Calculated properties

Q: What does DFT (r2SCAN) give for YRuB₄ (No. 55)?
A: The ρλ figure of merit along the worst transport axis is 35.4 ×10⁻¹⁶ Ω m².

Q: What does DFT (r2SCAN) give for Zr₆C₃ON₂ (No. 12)?
A: The ρλ figure of merit along the worst transport axis is 19.3 ×10⁻¹⁶ Ω m².

Q: What does DFT (r2SCAN) give for Y₂Ni₄PdAs₃ (No. 115)?
A: The ρλ figure of merit along the worst transport axis is 41.0 ×10⁻¹⁶ Ω m².

Task: estimate the DFT (r2SCAN) result for Y₂PtCu₃Ga₄ (No. 115).
Answer: ρλ figure of merit along the worst transport axis 18.6 ×10⁻¹⁶ Ω m²